According to r2SCAN, an interstitial Co impurity in hydrogenated silicon carbonitride dielectric (amorphous SiCN:H, [H] = 39 at.%) (for q = -1, averaged over cells with only the lowest-energy site of each counted) (remark: this method missed its lab check; the glass is a bond-switching model) has a nearest-neighbor distance of Co of 1.60 Å.